V3NbFe2 [No. 123]
functional: r2SCAN
remark: doubtful
ΔEf: -0.01 eV per atom

Y3PdNiCuIn3 [No. 174]
functional: AM05
electronic density of states near the Fermi level (within about 0.2 eV): 0.740 states/eV per atom

Hf4CrN5 [No. 166]
functional: r2SCAN
magnetization M: 0.22 μB/atom

C15H7Cl2N4O2 [No. 14], at 2 GPa
functional: LDA
average electron effective mass: 0.76 m0

TiSiSe [P4/nmm]
functional: PBEsol
lowest optical phonon frequency at Γ (imaginary shown as negative): 137.9 cm^-1

Cs2ScAlF4Cl4 [No. 139]
functional: PET-MAD-S 1.6 (machine-learned potential)
cell volume per atom: 22.5 A^3/atom

Pb3Hg2S4Se [I-4m2], on the lattice of Cd3Hg2S4Se
functional: HSE06
mean nearest-neighbour (NN) spacing: 2.549 Å
mean Pb-site bond distance (CN = 4): 2.657 Å

BaSr4Y4 [I4/mmm]
functional: TM
calculated bandgap energy: 0.00 eV

LiTaRhTl [No. 216]
functional: r2SCAN
isotropic Poisson ratio (VRH): 0.335
isotropic aggregate VP: 4.250 km/s
polycrystalline transverse sound velocity: 2.117 km/s
Debye temperature from elastic constants: 280.4 K

Ru3CuPtNi7 [No. 47]
functional: PBEsol
remark: without LO-TO splitting
ω_max(Γ): 263 cm^-1

HfZrCoSi2 [No. 119]
functional: PBEsol
cell volume per atom: 16.2 A^3/atom

GeSb2Se4, sheet
functional: HSE06
calculated bandgap energy: 0.41 eV